Relaxed structures from a DFT study of Zn on Au's site at the 1/2⟨110⟩ 60° dislocation in Au (Fm-3m)

They can include metastable forms and reference structures, such as a clean host or a free molecule. Learned potentials proposed many of the starting structures, and made any amorphous part.

The defect in the dipole's cell (Au629Zn), relaxed in PBEsol with the first 426 atoms held:
630
Lattice="43.9403 0 -0.7218 1.2405 28.2963 0.7132 0 0 8.6613" pbc="T T T"
Au 20.598 1.246 -0.286
Au 27.482 3.318 -0.309
Au 32.586 3.256 -0.284
Au 22.343 3.484 -0.265
Au 42.462 10.467 -0.264
Au 44.093 12.923 -0.321
Au 37.706 3.279 -0.156
Au 29.203 5.614 -0.243
Au 34.266 5.583 -0.192
Au 24.117 5.735 -0.234
Au 30.933 7.942 -0.177
Au 25.957 8.037 -0.189
Au 40.888 8.031 -0.162
Au 41.219 1.049 -0.068
Au 39.33 5.637 -0.109
Au 35.922 7.942 -0.146
Au 42.842 3.41 -0.025
Au 19.93 20.302 0.224
Au 3.418 10.666 0.269
Au 1.867 8.208 0.388
Au 1.799 15.387 0.369
Au 20.11 27.293 0.397
Au 0.494 5.775 0.713
Au 44.384 24.811 0.692
Au 2.457 1.239 0.805
Au 4.097 3.591 0.917
Au 23.183 1.144 1.118
Au 7.662 1.351 1.085
Au 30.035 3.273 1.136
Au 18.012 1.334 1.193
Au 12.848 1.4 1.218
Au 35.143 3.259 1.212
Au 24.919 3.391 1.15
Au 19.751 3.582 1.217
Au 31.735 5.588 1.218
Au 26.666 5.664 1.198
Au 21.545 5.822 1.233
Au 5.761 5.899 1.224
Au 43.357 8.107 1.224
Au 40.011 10.398 1.245
Au 41.647 12.837 1.196
Au 43.294 15.285 1.17
Au 38.634 0.983 1.28
Au 9.334 3.659 1.262
Au 14.542 3.7 1.284
Au 36.798 5.597 1.295
Au 16.305 5.97 1.303
Au 33.429 7.931 1.283
Au 28.44 7.978 1.257
Au 38.409 7.977 1.301
Au 23.492 8.119 1.263
Au 18.646 8.322 1.307
Au 25.274 10.454 1.323
Au 43.805 1.14 1.448
Au 40.27 3.332 1.357
Au 41.872 5.698 1.374
Au 11.007 5.981 1.366
Au 9.122 8.33 1.445
Au 13.89 8.419 1.369
Au 20.42 10.669 1.357
Au 15.572 10.831 1.417
Au 22.11 13.006 1.426
Au 10.721 10.801 1.496
Au 12.356 13.234 1.533
Au 17.24 13.196 1.471
Au 18.917 15.545 1.533
Au 4.005 22.616 1.545
Au 2.067 27.171 1.468
Au 5.866 10.718 1.619
Au 7.485 13.149 1.627
Au 9.132 15.587 1.625
Au 14.023 15.634 1.564
Au 20.619 17.889 1.6
Au 10.79 18.008 1.618
Au 15.715 18.008 1.606
Au 7.477 20.34 1.625
Au 12.456 20.394 1.639
Au 9.081 22.722 1.625
Au 5.604 24.982 1.56
Au 7.237 27.334 1.633
Au 4.296 8.295 1.67
Au 4.246 15.476 1.737
Au 5.88 17.917 1.686
Au 2.531 20.204 1.712
Au 17.445 20.357 1.665
Au 14.144 22.739 1.703
Au 19.211 22.674 1.725
Au 10.732 25.063 1.705
Au 0.971 10.565 1.813
Au 2.598 13.026 1.765
Au 0.98 17.745 1.847
Au 20.953 24.951 1.775
Au 15.841 25.058 1.786
Au 22.688 27.201 1.808
Au 12.407 27.382 1.825
Au 17.54 27.356 1.858
Au 43.414 27.073 2.108
Au 1.488 3.501 2.22
Au 3.093 5.848 2.314
Au 5.052 1.319 2.366
Au 20.598 1.246 2.601
Au 10.262 1.38 2.627
Au 27.482 3.318 2.578
Au 32.586 3.256 2.603
Au 22.343 3.484 2.622
Au 6.723 3.623 2.591
Au 29.203 5.614 2.644
Au 42.462 10.467 2.623
Au 44.093 12.923 2.566
Au 44.024 20.101 2.555
Au 15.429 1.388 2.66
Au 37.706 3.279 2.731
Au 11.938 3.695 2.737
Au 17.148 3.66 2.698
Au 34.266 5.583 2.695
Au 24.117 5.735 2.653
Au 18.942 5.908 2.709
Au 30.933 7.942 2.711
Au 35.922 7.942 2.741
Au 25.957 8.037 2.698
Au 40.888 8.031 2.725
Au 21.054 8.219 2.725
Au 41.219 1.049 2.819
Au 39.33 5.637 2.779
Au 8.383 5.939 2.796
Au 13.651 5.997 2.784
Au 11.514 8.386 2.846
Au 16.263 8.397 2.781
Au 22.843 10.556 2.78
Au 17.998 10.77 2.828
Au 42.842 3.41 2.863
Au 13.146 10.839 2.897
Au 19.678 13.114 2.891
Au 14.798 13.238 2.943
Au 1.439 22.538 2.922
Au 3.031 24.902 2.941
Au 6.713 8.3 2.967
Au 8.297 10.752 2.992
Au 9.92 13.196 3.019
Au 11.576 15.624 3.033
Au 16.472 15.608 2.99
Au 18.173 17.963 3.049
Au 6.548 22.679 3.028
Au 4.653 27.264 2.984
Au 5.044 13.1 3.134
Au 6.69 15.538 3.118
Au 8.333 17.971 3.086
Au 13.252 18.023 3.052
Au 4.998 20.283 3.091
Au 19.93 20.302 3.111
Au 9.963 20.378 3.069
Au 14.952 20.387 3.098
Au 11.613 22.74 3.112
Au 8.168 25.039 3.072
Au 3.418 10.666 3.156
Au 3.428 17.845 3.199
Au 16.676 22.719 3.165
Au 18.393 25.019 3.232
Au 13.289 25.069 3.204
Au 9.827 27.364 3.191
Au 1.867 8.208 3.275
Au 1.799 15.387 3.256
Au 20.11 27.293 3.284
Au 14.975 27.384 3.3
Au 0.494 5.775 3.6
Au 44.384 24.811 3.579
Au 2.457 1.239 3.692
Au 4.097 3.591 3.804
Au 23.183 1.144 4.005
Au 7.662 1.351 3.972
Au 30.035 3.273 4.023
Au 24.919 3.391 4.037
Au 18.012 1.334 4.08
Au 12.848 1.4 4.105
Au 35.143 3.259 4.099
Au 19.751 3.582 4.104
Au 9.334 3.659 4.149
Au 31.735 5.588 4.105
Au 26.666 5.664 4.085
Au 21.545 5.822 4.12
Au 5.761 5.899 4.111
Au 28.44 7.978 4.144
Au 43.357 8.107 4.111
Au 40.011 10.398 4.132
Au 41.647 12.837 4.083
Au 43.294 15.285 4.057
Au 38.634 0.983 4.167
Au 40.27 3.332 4.244
Au 14.542 3.7 4.171
Au 36.798 5.597 4.182
Au 16.305 5.97 4.191
Au 33.429 7.931 4.17
Au 38.409 7.977 4.188
Au 23.492 8.119 4.15
Au 18.646 8.322 4.194
Au 25.274 10.454 4.21
Au 20.42 10.669 4.245
Au 43.805 1.14 4.335
Au 41.872 5.698 4.261
Au 11.007 5.981 4.253
Au 9.122 8.33 4.332
Au 13.89 8.419 4.257
Au 15.572 10.831 4.304
Au 22.11 13.006 4.313
Au 10.721 10.801 4.383
Au 12.356 13.234 4.42
Au 17.24 13.196 4.358
Au 18.917 15.545 4.42
Au 4.005 22.616 4.433
Au 5.604 24.982 4.447
Au 2.067 27.171 4.355
Au 5.866 10.718 4.506
Au 7.485 13.149 4.514
Au 9.132 15.587 4.512
Au 14.023 15.634 4.451
Au 20.619 17.889 4.487
Au 10.79 18.008 4.505
Au 15.715 18.008 4.493
Au 7.477 20.34 4.512
Au 12.456 20.394 4.526
Au 9.081 22.722 4.512
Au 7.237 27.334 4.52
Au 4.296 8.295 4.557
Au 4.246 15.476 4.624
Au 5.88 17.917 4.573
Au 2.531 20.204 4.599
Au 17.445 20.357 4.552
Au 14.144 22.739 4.59
Au 19.211 22.674 4.612
Au 10.732 25.063 4.592
Au 0.971 10.565 4.7
Au 2.598 13.026 4.652
Au 0.98 17.745 4.734
Au 20.953 24.951 4.662
Au 15.841 25.058 4.673
Au 22.688 27.201 4.695
Au 12.407 27.382 4.712
Au 17.54 27.356 4.746
Au 43.414 27.073 4.996
Au 1.488 3.501 5.107
Au 3.093 5.848 5.201
Au 5.052 1.319 5.253
Au 44.024 20.101 5.442
Au 20.598 1.246 5.488
Au 10.262 1.38 5.514
Au 15.429 1.388 5.547
Au 27.482 3.318 5.465
Au 32.586 3.256 5.49
Au 22.343 3.484 5.51
Au 6.723 3.623 5.478
Au 29.203 5.614 5.531
Au 24.117 5.735 5.54
Au 42.462 10.467 5.51
Au 44.093 12.923 5.453
Au 37.706 3.279 5.618
Au 11.938 3.695 5.624
Au 17.148 3.66 5.586
Au 34.266 5.583 5.582
Au 18.942 5.908 5.596
Au 30.933 7.942 5.598
Au 35.922 7.942 5.628
Au 25.957 8.037 5.586
Au 40.888 8.031 5.612
Au 21.054 8.219 5.612
Au 41.219 1.049 5.706
Au 39.33 5.637 5.666
Au 8.383 5.94 5.683
Au 13.651 5.997 5.671
Au 11.514 8.386 5.733
Au 16.263 8.397 5.668
Au 22.843 10.556 5.667
Au 17.998 10.77 5.715
Au 42.842 3.41 5.75
Au 13.145 10.839 5.784
Au 19.678 13.114 5.778
Au 14.798 13.238 5.83
Au 1.439 22.538 5.809
Au 3.031 24.902 5.828
Au 6.713 8.3 5.855
Au 8.297 10.752 5.879
Au 9.92 13.196 5.906
Au 11.576 15.624 5.92
Au 16.472 15.608 5.877
Au 13.252 18.023 5.939
Au 18.173 17.963 5.936
Au 6.548 22.679 5.916
Au 4.653 27.264 5.871
Au 3.418 10.666 6.043
Au 5.044 13.1 6.021
Au 6.69 15.538 6.005
Au 8.333 17.971 5.973
Au 4.998 20.283 5.978
Au 19.93 20.302 5.998
Au 9.963 20.378 5.956
Au 14.952 20.387 5.985
Au 11.613 22.74 5.999
Au 8.168 25.039 5.959
Au 1.799 15.387 6.143
Au 3.428 17.845 6.086
Au 16.676 22.719 6.052
Au 18.393 25.019 6.119
Au 13.289 25.069 6.091
Au 9.827 27.364 6.078
Au 1.867 8.208 6.162
Au 20.11 27.293 6.171
Au 14.975 27.384 6.187
Au 0.494 5.775 6.487
Au 44.384 24.811 6.466
Au 2.457 1.239 6.579
Au 4.097 3.591 6.692
Au 23.183 1.144 6.893
Au 7.662 1.351 6.859
Au 30.035 3.273 6.91
Au 24.919 3.391 6.925
Au 43.294 15.285 6.944
Au 18.012 1.334 6.968
Au 12.848 1.4 6.992
Au 35.143 3.259 6.987
Au 19.751 3.582 6.991
Au 9.334 3.659 7.037
Au 31.735 5.588 6.992
Au 26.666 5.664 6.973
Au 21.545 5.822 7.007
Au 5.761 5.899 6.998
Au 28.44 7.978 7.031
Au 23.492 8.119 7.038
Au 43.357 8.107 6.999
Au 40.011 10.398 7.019
Au 41.647 12.837 6.971
Au 38.634 0.983 7.053
Au 40.27 3.332 7.131
Au 14.542 3.7 7.058
Au 36.798 5.597 7.069
Au 41.872 5.698 7.149
Au 11.007 5.981 7.14
Au 16.305 5.97 7.078
Au 33.429 7.931 7.057
Au 38.409 7.977 7.075
Au 18.646 8.322 7.081
Au 13.89 8.419 7.144
Au 25.274 10.454 7.098
Au 20.42 10.669 7.131
Au 43.805 1.14 7.223
Au 9.122 8.33 7.219
Au 15.572 10.831 7.191
Au 22.11 13.006 7.2
Au 17.24 13.196 7.245
Au 2.067 27.171 7.242
Au 10.721 10.801 7.27
Au 12.356 13.234 7.307
Au 18.917 15.545 7.307
Au 14.023 15.634 7.338
Au 4.005 22.616 7.32
Au 5.604 24.982 7.334
Au 4.296 8.295 7.444
Au 5.866 10.718 7.393
Au 7.485 13.149 7.402
Au 9.132 15.587 7.399
Au 20.619 17.889 7.374
Au 10.79 18.008 7.392
Au 15.715 18.008 7.38
Au 7.477 20.34 7.399
Au 12.456 20.394 7.413
Au 17.445 20.357 7.439
Au 9.081 22.722 7.399
Au 7.237 27.334 7.407
Au 2.598 13.026 7.539
Au 4.246 15.476 7.511
Au 5.88 17.917 7.461
Au 2.531 20.204 7.486
Au 14.144 22.739 7.477
Au 19.211 22.674 7.499
Au 20.953 24.951 7.549
Au 10.732 25.063 7.479
Au 0.971 10.565 7.586
Au 0.98 17.745 7.621
Au 15.841 25.058 7.56
Au 22.688 27.201 7.582
Au 12.407 27.382 7.599
Au 17.54 27.356 7.633
Au 43.414 27.073 7.883
Au 1.488 3.502 7.994
Au 5.052 1.319 8.14
Au 3.093 5.848 8.088
Au 44.024 20.101 8.33
Au 10.262 1.38 8.401
Au 15.429 1.388 8.434
Au 6.723 3.623 8.365
Au 11.938 3.695 8.511
Au 17.148 3.66 8.472
Au 18.942 5.908 8.483
Au 21.054 8.219 8.499
Au 8.383 5.939 8.569
Au 13.651 5.997 8.558
Au 11.514 8.386 8.62
Au 16.263 8.397 8.555
Au 22.843 10.556 8.554
Au 17.998 10.77 8.602
Au 6.713 8.3 8.741
Au 13.146 10.839 8.671
Au 19.678 13.114 8.665
Au 14.798 13.238 8.717
Au 1.439 22.538 8.695
Au 3.031 24.902 8.715
Au 8.297 10.752 8.766
Au 9.92 13.196 8.793
Au 11.576 15.624 8.807
Au 16.472 15.608 8.764
Au 13.252 18.023 8.826
Au 18.173 17.963 8.823
Au 9.963 20.378 8.843
Au 6.548 22.679 8.802
Au 8.168 25.039 8.846
Au 4.653 27.264 8.757
Au 5.044 13.1 8.908
Au 6.69 15.538 8.892
Au 8.333 17.971 8.86
Au 4.998 20.283 8.865
Au 14.952 20.387 8.872
Au 11.613 22.74 8.886
Au 16.676 22.719 8.939
Au 3.428 17.845 8.973
Au 18.393 25.019 9.006
Au 13.289 25.069 8.977
Au 9.827 27.364 8.965
Au 14.975 27.384 9.074
Au 30.898 0.941 -0.375
Au 25.765 1.049 -0.356
Au 36.042 0.955 -0.275
Au 37.558 10.348 -0.158
Au 39.203 12.78 -0.187
Au 40.848 15.216 -0.2
Au 42.471 17.648 -0.217
Au 32.637 10.306 -0.128
Au 27.72 10.378 -0.126
Au 29.423 12.736 -0.066
Au 34.317 12.703 -0.106
Au 35.974 15.128 -0.09
Au 37.596 17.572 -0.058
Au 24.542 12.895 -0.036
Au 31.1 15.113 -0.019
Au 26.219 15.234 0.036
Au 32.748 17.528 0.016
Au 39.166 20.022 -0.024
Au 21.355 15.453 0.074
Au 27.903 17.58 0.102
Au 23.054 17.792 0.146
Au 29.694 19.95 0.122
Au 34.312 19.955 0.06
Au 32.21 22.262 0.125
Au 37.491 22.382 0.136
Au 24.854 20.128 0.202
Au 26.916 22.435 0.224
Au 33.917 24.613 0.197
Au 28.717 24.681 0.239
Au 21.756 22.604 0.272
Au 39.148 24.697 0.329
Au 23.526 24.861 0.306
Au 30.447 26.934 0.271
Au 35.601 26.936 0.297
Au 25.273 27.1 0.328
Au 40.817 26.999 0.546
Au 42.774 22.467 0.585
Au 33.463 0.939 1.096
Au 28.336 0.975 1.07
Au 30.175 10.327 1.316
Au 35.1 10.313 1.306
Au 36.761 12.734 1.303
Au 38.408 15.171 1.304
Au 40.024 17.602 1.319
Au 41.59 20.023 1.274
Au 31.869 12.701 1.358
Au 26.978 12.798 1.392
Au 33.538 15.098 1.391
Au 35.169 17.531 1.43
Au 28.655 15.144 1.456
Au 23.787 15.343 1.5
Au 30.322 17.499 1.515
Au 36.744 19.993 1.486
Au 25.48 17.682 1.571
Au 32.006 19.887 1.56
Au 27.273 20.025 1.616
Au 34.868 22.338 1.572
Au 29.545 22.359 1.633
Au 31.325 24.607 1.645
Au 22.404 20.223 1.662
Au 40.11 22.417 1.695
Au 24.32 22.52 1.696
Au 36.532 24.66 1.666
Au 26.114 24.763 1.716
Au 33.018 26.917 1.71
Au 27.861 27.006 1.739
Au 38.204 26.967 1.833
Au 41.772 24.726 1.99
Au 30.897 0.939 2.512
Au 25.765 1.049 2.531
Au 36.042 0.955 2.612
Au 37.557 10.347 2.729
Au 39.203 12.78 2.7
Au 40.848 15.216 2.687
Au 42.472 17.649 2.67
Au 32.637 10.306 2.758
Au 27.719 10.376 2.762
Au 29.421 12.728 2.822
Au 34.317 12.696 2.779
Au 35.973 15.127 2.795
Au 37.59 17.574 2.828
Au 24.542 12.895 2.851
Au 31.097 15.088 2.871
Au 26.219 15.234 2.924
Au 32.753 17.473 2.921
Au 39.165 20.021 2.861
Au 21.355 15.453 2.962
Au 27.898 17.577 2.991
Au 23.056 17.793 3.034
Au 29.643 19.937 3.038
Au 34.373 19.934 2.982
Au 32.208 22.314 3.037
Au 37.49 22.377 3.022
Au 24.855 20.128 3.092
Au 26.911 22.43 3.11
Au 33.922 24.618 3.081
Au 28.717 24.674 3.122
Au 21.756 22.604 3.16
Au 39.145 24.696 3.216
Au 23.526 24.861 3.193
Au 30.444 26.933 3.161
Au 35.601 26.937 3.184
Au 25.273 27.1 3.215
Au 40.816 26.998 3.433
Au 42.774 22.467 3.472
Au 33.462 0.938 3.983
Au 28.336 0.975 3.957
Au 30.175 10.325 4.205
Au 35.1 10.312 4.195
Au 31.869 12.693 4.25
Au 36.76 12.733 4.189
Au 38.407 15.171 4.19
Au 40.023 17.602 4.203
Au 41.589 20.023 4.162
Au 26.977 12.798 4.28
Au 28.655 15.145 4.344
Au 33.539 15.084 4.281
Au 35.171 17.524 4.325
Au 23.788 15.344 4.388
Au 30.323 17.499 4.4
Au 36.75 19.992 4.392
Au 25.482 17.684 4.461
Au 32.006 19.885 4.457
Au 27.28 20.029 4.52
Au 22.404 20.223 4.55
Au 34.868 22.336 4.454
Au 29.54 22.361 4.518
Au 31.327 24.598 4.543
Au 40.11 22.418 4.581
Au 24.321 22.521 4.584
Au 36.531 24.66 4.553
Au 26.115 24.764 4.602
Au 33.016 26.915 4.598
Au 27.86 27.006 4.624
Au 38.203 26.967 4.72
Au 41.772 24.726 4.877
Au 30.898 0.941 5.4
Au 25.765 1.049 5.418
Au 36.041 0.954 5.499
Au 32.637 10.304 5.647
Au 37.557 10.348 5.616
Au 27.719 10.377 5.649
Au 39.202 12.78 5.587
Au 40.848 15.216 5.574
Au 42.471 17.648 5.556
Au 29.422 12.733 5.71
Au 34.317 12.698 5.669
Au 24.542 12.896 5.738
Au 35.974 15.125 5.683
Au 37.596 17.57 5.714
Au 31.098 15.102 5.762
Au 26.22 15.236 5.811
Au 21.355 15.453 5.849
Au 32.752 17.499 5.818
Au 39.168 20.022 5.75
Au 27.907 17.585 5.879
Au 23.055 17.792 5.921
Au 34.319 19.952 5.903
Au 37.491 22.381 5.909
Au 29.707 19.962 5.958
Au 24.856 20.129 5.978
Au 32.212 22.25 5.95
Au 26.916 22.437 6
Au 21.757 22.605 6.047
Au 33.915 24.612 5.964
Au 28.717 24.682 6.008
Au 30.448 26.932 6.046
Au 39.148 24.697 6.103
Au 23.526 24.861 6.08
Au 35.599 26.935 6.07
Au 25.273 27.1 6.102
Au 40.817 26.999 6.32
Au 42.774 22.467 6.359
Au 28.337 0.975 6.844
Au 33.464 0.939 6.87
Au 41.59 20.023 7.05
Au 30.175 10.327 7.092
Au 35.1 10.314 7.082
Au 31.87 12.699 7.136
Au 36.761 12.733 7.077
Au 38.408 15.171 7.078
Au 40.025 17.602 7.092
Au 26.978 12.8 7.167
Au 33.538 15.097 7.17
Au 28.657 15.154 7.231
Au 35.18 17.525 7.207
Au 23.787 15.344 7.274
Au 30.337 17.54 7.288
Au 25.481 17.682 7.346
Zn 32.004 19.884 7.339
Au 36.747 19.995 7.27
Au 34.874 22.358 7.344
Au 27.279 20.026 7.397
Au 22.404 20.223 7.436
Au 29.543 22.384 7.41
Au 31.34 24.604 7.423
Au 36.536 24.666 7.44
Au 40.111 22.418 7.469
Au 24.321 22.522 7.471
Au 26.116 24.765 7.49
Au 33.022 26.918 7.485
Au 27.861 27.007 7.512
Au 38.206 26.969 7.607
Au 41.772 24.727 7.764
